C diffusion along the Σ7 (321)[-111] symmetric tilt grain boundary in bcc Mo | PBEsol (remark: the same calculation in r2SCAN missed its lab check) | segregation energy from the Mo lattice interior, most stable bulk site as reference (negative = stable segregation) -1.84 eV